DFT results

Crystal, Space group, Method, Volume [Å³/atom]
monoclinic Mg3PBrI2, Pm, MACE-MPA-0+D3(BJ) (machine-learned potential), 30.7
tetragonal gallium aluminum arsenide (Ga3AlAs4), P-4m2, PET-OMat-S (machine-learned potential), 23.7